Mn₂Al (space group Cmcm)
functional: r²SCAN
shortest Mn–Mn bond length: 2.69 Å
Mn–Al nearest-neighbor distance: 2.70 Å

YNi₂In₃ (space group P6/mmm)
functional: r²SCAN
mean Bader atomic volume of yttrium: 18.2 Å^3
mean Bader atomic volume of nickel: 16.6 Å^3
mean Bader atomic volume of indium: 21.8 Å^3

Na₄Se₃S (space group P3m1)
functional: r2SCAN shifted to the HSE06 gap
calculated absorption onset relative to the band gap: 0.02 eV
direct absorption onset at α = 10 μm⁻¹: 3.13 eV
direct absorption coefficient at 589 nm: 3.5 per μm
maximum theoretical PV efficiency for a 0.5-micrometer-thick absorber (direct absorption only): 29.0 %

NdPt (space group Cmcm)
functional: r²SCAN
C11: 128 GPa
C12: 70.5 GPa
C13: 85.6 GPa
C22: 151 GPa
C23: 88.2 GPa
C33: 135 GPa